{"formula": "Ni3Ge2", "sg": "#187", "xc": "DFT-r2SCAN", "highest zone-centre line's slope with pressure [cm⁻¹ per GPa]": 3.50, "highest zone-centre line's Grüneisen parameter": 1.79, "highest Raman-active line's slope with pressure [cm⁻¹ per GPa]": 3.50, "least Grüneisen parameter of a zone-centre line above 50 cm⁻¹": 1.04, "bulk modulus under hydrostatic pressure [GPa]": 175, "highest vibration at Γ, without the longitudinal shift [cm⁻¹]": 340}